Calculated properties

Compound  Case  Theory  Remark  Result
elementary step Hf(HCl)NCl* → HfNCl* + HCl* on HfN(100) with mixed Hf/N termination  -  harmonic transition-state theory on optB88-vdW//rev-vdW-DF2  the same calculation in rev-vdW-DF2 missed its lab check on barriers; freeing the products takes more than this barrier; a reactant or product has no intact minimum  log10(kf/s⁻¹) at 200 °C 10.3; log10(kf/s⁻¹) at 300 °C 10.7; log10(kf/s⁻¹) at 400 °C 11.0
thermal ALD of NiSi2 on Si-terminated NiSi2(111) from Ni(CH2CHCH2)Cp, then SiH3Cl  doses: 10 Pa for 2 s then 100 Pa for 10 s, with 5 s purges  a mean-field microkinetic model on optB88-vdW//rev-vdW-DF2 (worse than guessing on published processes)  this model missed its lab check; growth from the precursor alone may be false; the model has no sink for the precursor's carbon, so any that stays limits growth; some by-products' volatility is assumed; saturation is unsure, as dense layers rebuild the surface; no growth of NiSi2, with solid C favoured; that may be false, as this functional puts deposition too far uphill  net Ni deposition per ALD cycle at 200 °C 0.0093 atoms/nm²; net Si deposition per ALD cycle at 200 °C 0.00 atoms/nm²